Calculated properties

DFT-r2SCAN gives MgCuGe in P4/nmm, tetragonal a calculated energy band gap of 0.00 eV.
DFT-HSE06 gives HgBO₂ in C2, monoclinic a calculated energy band gap of 3.98 eV.
DFT-HSE06 predicts that Ca₃S₂Br₂ in R3̄m, rhombohedral has a calculated energy band gap of 4.12 eV.
DFT-HSE06 gives KTaSe₂ in P6₃/mmc, hexagonal a calculated energy band gap of 1.11 eV.